Computed values

Formula & Symmetry & Theory & Optical dielectric constant (real part, 633 nm) & Absorptive part ε_2 of the complex permittivity for 633 nm light \\
\hline
Zr2Zn3Ga3 & Pmmm & DFT (r2SCAN) & 14 & 18 \\